Calculated properties

r²SCAN gives the MgSc2Au4In (11-20) surface (R-3m, #166) (film 11.7 angstroms in thickness) an electronic density of states near the Fermi level (within about 0.2 eV) of 0.507 states/eV per atom.
HSEsol predicts that the EuCdPb (11-20) surface (P63mc, #186) (film 5.0 angstroms in thickness) has a magnetization M of 2.3 Bohr magnetons per atom.
r²SCAN gives the ZrMn2B2 (100) surface (I4/mmm, #139) (film 6.7 angstroms in thickness) a workfunction of 4.3 eV.
PBEsol+DMFT gives Cr3GaTiSe8 (R3m, #160) a largest screened d-shell local moment in the paramagnetic phase of 3.188 μB and a max. instantaneous d moment of 3.407 μB.
BEEF-vdW predicts that the (100) surface of NbCuAl (I4mm) (4.3 Å film) (remark: doubtful: it includes the strain energy of another functional's geometry) has a specific surface energy of 2.1 J/m².
optB88-vdW predicts that Zr substituting for Sc in ScIrRh6 (Fm-3m) (1 in 4) has an electronic density of states near the Fermi level (within about 0.4 eV) of 0.933 states/eV per atom.
r²SCAN predicts that the Ag_Ir defect in IrGe4 (P3121, #152) (substituted fraction x = 1/6) has an electronic density of states near the Fermi level (within about 0.4 eV) of 0.216 states/eV per atom.
HISS gives the (100) surface of Y2RhSn (P21/m) (11.6 Å film) a workfunction of 3.9 eV.